formula & space group & system & method & energy relative to the unstrained structure [meV atom⁻¹] & avg. in-plane stress (+ = tension) [GPa] \\
\hline
Mg2ZnO3 & P-3m1 & -0.5% biaxial strain in the (11-20) plane & PET-MAD-S 1.6 (machine-learned potential) & 0.498 & -1.761 \\